DFT results

formula, case, theory, remark, shortest Si–F bond length [Å], largest bond length d(Si–F) [Å], Si–O bond length to the surface [Å], height above the topmost non-hydrogen atom of the adsorbate-free surface [Å]
fluorinated monoclinic HfO2(001) surface with 7.6 bridging F atoms per nm², "Si atom (in F3Si; bonded to 3 F, and to O of the surface) of reacted SiF4 (split into F3Si (on Hf and O) and F (on Hf)), coverage 0.95 per nm²", r2SCAN+rVV10, "one of several forms of this termination; the surface is metastable, as it has a lower form; other products may be lower", 1.55, 1.62, 1.60, 1.3